DFT results

Compound & Space group & Method & Remark & Heat of formation [eV atom⁻¹] \\
\hline
Ga$_{2}$AsI & P3m1, #156 & r2SCAN meta-GGA & doubtful: it includes the strain energy of another functional's geometry & -0.18 \\
CoPd2Si6 & P-3m1 & DFT (PBE) & - & -0.23 \\
HfZrRe$_{2}$Si$_{2}$ & Amm2, #38 & SevenNet-0 (machine-learned potential) & - & -0.77 \\
VMoSe$_{3}$Te & P3m1, #156 & MACE-MPA-0 (machine-learned potential) & doubtful: it includes the strain energy of another functional's geometry & -0.57 \\
TiMoN$_{2}$ & P$\bar{3}$m1, #164 & PET-OMAD-S (machine-learned potential) & - & -1.16 \\
Pt$_{5}$SnPb & P4/mmm, #123 & vdW-DF-cx & - & -0.11 \\
ScB$_{2}$P$_{3}$ & Cmcm, #63 & rev-vdW-DF2 & - & -0.25 \\
KScNb$_{2}$O$_{6}$ & P4/mmm, #123 & r2SCAN meta-GGA & - & -2.69 \\